DFT results

ordered SnPbS₀.₅Se₁.₅ (P3m1, trigonal) by TASK -> reciprocal of the direction-averaged inverse hole effective mass 0.506 m_e
C₄H₆N₂O₄ (P1̄, triclinic), pressure: 1 GPa by r2SCAN+D3(BJ) (remark: doubtful) -> reciprocal of the direction-averaged inverse hole effective mass 3.195 m_e